Computed values

| formula | case | theory | remark | (0/-1) charge transition level above the VBM of amorphous InGaZnO4 [eV] | separation between the amorphous InGaZnO4 conduction-band edge and the 0/-1 trap level, E_C − E_t [eV] | (0/-1) charge transition level above the VBM of amorphous SiO2 [eV] | separation between the amorphous SiO2 conduction-band edge and the 0/-1 trap level, E_C − E_t [eV] |
|---|---|---|---|---|---|---|---|
| O_i near the a-SiO2/a-InGaZnO4 interface | 3.0 Å into the amorphous InGaZnO4 from interface 2, bonded to 1 In + 1 O at charge +1, bonded to 3 In at charge -2 | DFT-HSE06 | one site in one model; one charge is only metastable; the glass itself may hold the carrier; includes a wider rearrangement of the stack; this method missed its lab check | 3.14 | -0.52 | 4.31 | 3.16 |